SOGGA predicts that hexagonal CaPtSi₂ in P6₃/mmc (lattice fixed to that of CaNiSi₂) has an electronic density of states near the Fermi level (within about 0.2 eV) of 0.402 states/eV per atom.
PBEsol predicts that monoclinic Li₂LaBiSe₃S in Pm has a polycrystalline longitudinal sound velocity of 3.431 km s⁻¹, a S-wave velocity of the polycrystalline material of 1.890 km s⁻¹ and a Debye temperature ΘD from the average sound velocity of 218.8 K.
HSE06 gives Ba2MgIn3 in Cm (at 2 GPa) an atomic volume of 31.3 Å³/atom.
PET-OMat-S (machine-learned potential) predicts that V2Ir3 in I4/mmm has a lowest optical phonon frequency at Γ (imaginary shown as negative) of 79.77 cm-1.